{"formula": "La5As4Br", "sg": "No. 87", "xc": "r²SCAN+rVV10", "mean Bader charge (La) [e]": 1.60, "mean Bader charge (As) [e]": -1.77, "mean Bader charge (Br) [e]": -0.89}
{"formula": "C4H6AuClN2", "sg": "No. 2", "xc": "r²SCAN+rVV10", "mean Bader charge (Au) [e]": 0.34, "mean Bader charge (C) [e]": 0.54, "mean Bader charge (N) [e]": -1.31, "mean Bader charge (H) [e]": 0.11, "mean Bader charge (Cl) [e]": -0.55}
{"formula": "Mg8Zn2In", "sg": "Immm", "xc": "r²SCAN", "mean Bader charge (Mg) [e]": 1.32, "mean Bader charge (Zn) [e]": -3.40, "mean Bader charge (In) [e]": -3.77}
{"formula": "BaAuInGe2", "sg": "No. 107", "xc": "r²SCAN", "mean Bader charge (Ba) [e]": 1.29, "mean Bader charge (Au) [e]": -0.91, "mean Bader charge (In) [e]": 0.11, "mean Bader charge (Ge) [e]": -0.25}
{"formula": "Al2WO6", "sg": "P42/mnm", "xc": "r²SCAN", "mean Bader charge (Al) [e]": 2.60, "mean Bader charge (W) [e]": 3.22, "mean Bader charge (O) [e]": -1.40}
{"formula": "MgCo8", "sg": "No. 139", "xc": "r²SCAN", "mean Bader charge (Mg) [e]": 1.58, "mean Bader charge (Co) [e]": -0.20}
{"formula": "SmHP4O12", "sg": "No. 2", "xc": "r²SCAN", "mean Bader charge (Sm) [e]": 2.40, "mean Bader charge (H) [e]": 0.68, "mean Bader charge (P) [e]": 3.89, "mean Bader charge (O) [e]": -1.55}
{"formula": "Sc7Zr3", "sg": "No. 12", "xc": "r²SCAN", "mean Bader charge (Sc) [e]": 0.85, "mean Bader charge (Zr) [e]": -1.99}
{"formula": "Sc3ZnN", "sg": "Cmcm", "xc": "r²SCAN", "mean Bader charge (Sc) [e]": 1.37, "mean Bader charge (Zn) [e]": -2.08, "mean Bader charge (N) [e]": -2.04}
{"formula": "Ti3VGa2N2", "sg": "No. 156", "xc": "r²SCAN", "mean Bader charge (Ti) [e]": 1.45, "mean Bader charge (V) [e]": 1.21, "mean Bader charge (Ga) [e]": -0.92, "mean Bader charge (N) [e]": -1.86}
{"formula": "Ni3(AsO4)2 (nickel orthoarsenate)", "sg": "No. 64", "xc": "r²SCAN+U", "mean Bader charge (Ni) [e]": 1.40, "mean Bader charge (As) [e]": 2.81, "mean Bader charge (O) [e]": -1.23}
{"formula": "RbNaNiP2", "sg": "No. 63", "xc": "r²SCAN", "mean Bader charge (Rb) [e]": 0.75, "mean Bader charge (Na) [e]": 0.83, "mean Bader charge (Ni) [e]": 0.01, "mean Bader charge (P) [e]": -0.80}
{"formula": "weberite-type Na2NiGaF7", "xc": "r²SCAN+U", "mean Bader charge (Na) [e]": 0.92, "mean Bader charge (Ni) [e]": 1.50, "mean Bader charge (Ga) [e]": 2.20, "mean Bader charge (F) [e]": -0.79}
{"formula": "LaInGeS4", "sg": "No. 4", "xc": "r²SCAN+rVV10", "mean Bader charge (La) [e]": 1.95, "mean Bader charge (In) [e]": 0.74, "mean Bader charge (Ge) [e]": 1.36, "mean Bader charge (S) [e]": -1.01}
{"formula": "In3AlCl6", "sg": "No. 36", "xc": "r²SCAN+rVV10", "mean Bader charge (In) [e]": 0.79, "mean Bader charge (Al) [e]": 2.46, "mean Bader charge (Cl) [e]": -0.81}
{"formula": "Ac6ZnSi2S14", "sg": "No. 143", "xc": "r²SCAN+rVV10", "mean Bader charge (Zn) [e]": 0.88, "mean Bader charge (Ac) [e]": 2.10, "mean Bader charge (Si) [e]": 2.71, "mean Bader charge (S) [e]": -1.35}
{"formula": "Cs3NiF7", "sg": "No. 127", "xc": "r²SCAN+U", "mean Bader charge (Cs) [e]": 0.93, "mean Bader charge (Ni) [e]": 1.88, "mean Bader charge (F) [e]": -0.67}
{"formula": "Y4BiSb2Se", "sg": "No. 10", "xc": "r²SCAN+rVV10", "mean Bader charge (Y) [e]": 1.73, "mean Bader charge (Bi) [e]": -1.73, "mean Bader charge (Sb) [e]": -1.82, "mean Bader charge (Se) [e]": -1.54}
{"formula": "(NH4)2Nd2(CO3)(C2O4)3·2H2O", "sg": "P-1", "xc": "r²SCAN+rVV10", "mean Bader charge (N) [e]": -1.18, "mean Bader charge (H) [e]": 0.55, "mean Bader charge (Nd) [e]": 2.33, "mean Bader charge (C) [e]": 1.84, "mean Bader charge (O) [e]": -1.28}
{"formula": "BaLa2Cu6", "sg": "P6/mmm", "xc": "r²SCAN", "mean Bader charge (Ba) [e]": 1.12, "mean Bader charge (La) [e]": 1.44, "mean Bader charge (Cu) [e]": -0.67}
{"formula": "Ca2InSi2", "sg": "P4/mbm", "xc": "r²SCAN", "mean Bader charge (Ca) [e]": 1.34, "mean Bader charge (In) [e]": -0.33, "mean Bader charge (Si) [e]": -1.17}
{"formula": "BaInF5", "sg": "No. 15", "xc": "r²SCAN", "mean Bader charge (Ba) [e]": 1.76, "mean Bader charge (In) [e]": 2.21, "mean Bader charge (F) [e]": -0.79}
{"formula": "Sr2ZnGa2", "sg": "C2/m", "xc": "r²SCAN", "mean Bader charge (Sr) [e]": 1.29, "mean Bader charge (Zn) [e]": -0.50, "mean Bader charge (Ga) [e]": -1.04}
{"formula": "C12H9ClN2O4S", "sg": "No. 9", "xc": "r²SCAN+rVV10", "mean Bader charge (C) [e]": 0.04, "mean Bader charge (H) [e]": 0.15, "mean Bader charge (O) [e]": -0.94, "mean Bader charge (N) [e]": -0.50, "mean Bader charge (S) [e]": 3.15, "mean Bader charge (Cl) [e]": -0.23}
{"formula": "AgFeO3", "sg": "No. 148", "xc": "r²SCAN+U", "mean Bader charge (Ag) [e]": 1.14, "mean Bader charge (Fe) [e]": 1.93, "mean Bader charge (O) [e]": -1.03}
{"formula": "C15H17FN2O5", "sg": "No. 4", "xc": "r²SCAN+rVV10", "mean Bader charge (C) [e]": 0.24, "mean Bader charge (H) [e]": 0.06, "mean Bader charge (O) [e]": -0.79, "mean Bader charge (N) [e]": -0.04, "mean Bader charge (F) [e]": -0.69}
{"formula": "Ni2S", "sg": "No. 15", "xc": "r²SCAN", "mean Bader charge (Ni) [e]": 0.35, "mean Bader charge (S) [e]": -0.69}
{"formula": "MnNi6Pt5", "sg": "No. 65", "xc": "r²SCAN", "mean Bader charge (Mn) [e]": 0.88, "mean Bader charge (Ni) [e]": 0.30, "mean Bader charge (Pt) [e]": -0.54}
{"formula": "CaRhGe", "sg": "P21/c", "xc": "r²SCAN", "mean Bader charge (Ca) [e]": 1.39, "mean Bader charge (Rh) [e]": -0.98, "mean Bader charge (Ge) [e]": -0.41}
{"formula": "Zr6CoGe2", "sg": "No. 189", "xc": "r²SCAN", "mean Bader charge (Zr) [e]": 0.99, "mean Bader charge (Co) [e]": -2.15, "mean Bader charge (Ge) [e]": -1.90}
{"formula": "TeO3 (tellurium(VI) oxide)", "sg": "No. 12", "xc": "r²SCAN+rVV10", "mean Bader charge (Te) [e]": 3.38, "mean Bader charge (O) [e]": -1.13}
{"formula": "Ni4Au2Sn7", "sg": "No. 12", "xc": "r²SCAN", "mean Bader charge (Ni) [e]": -0.39, "mean Bader charge (Au) [e]": -0.71, "mean Bader charge (Sn) [e]": 0.43}